Task: estimate the HSE06 result for Cd substituting for In (next to 4 Sb) in In2Al2AsSb3 (Pm) (1 in 8).
Answer: calculated highest occupied to lowest unoccupied eigenvalue gap 0.000 eV

Task: estimate the PBEsol result for ordered Mg<sub>0.5</sub>Hg<sub>0.5</sub>Se(010) surface (Cm) (thickness t = 4.3 Å).
Answer: E<sub>vac</sub> − E<sub>CBM</sub> 3.95 eV

Q: What does PBEsol give for a neutral As-site vacancy (V<sub>As</sub>) (site 3 of 5) in Al<sub>5</sub>GaPAs<sub>5</sub> (Pmm2) (24-atom simulation cell, with respect to the elemental phases)?
A: The energy of formation is 3.60 eV.

Q: What does HSE06 give for InMg<sub>2</sub>N(11-20) surface (P6<sub>3</sub>/mmc) (thickness t = 6.4 Å) (remark: doubtful: the cells may differ in a second way, such as a distortion that only some of them made, so their differences needn't come from the stated change)?
A: The D(E) averaged from about 0.2 eV below to about 0.2 eV above E<sub>F</sub> is 0.200 states/eV per atom.

Task: estimate the PBEsol result for a neutral C-site vacancy (V<sub>C</sub>) in ordered Cs<sub>0.5</sub>Rb<sub>0.5</sub>C (Pnma) (32-atom simulation cell, with respect to the elemental phases).
Answer: energy of formation 3.29 eV

Task: estimate the r2SCAN result for a Te-for-Bi substitution (Te<sub>Bi</sub>) in BiCuCa (P6<sub>3</sub>mc) (sublattice concentration 1/8) (remark: doubtful: it relaxed to a cell whose proportions differ from the given one's by over 8%).
Answer: substitution energy -0.29 eV

Task: estimate the PBEsol result for a neutral La vacancy (12-fold site) in La3Al4Si6 (P-3m1) (52-atom cell, from the pure elements) (remark: doubtful).
Answer: energy of formation 4.15 eV

Q: What does HSE06+D3 give for a sheet of Hf2S3Te (C2/m) (1 layer)?
A: The calculated bandgap is 0.58 eV.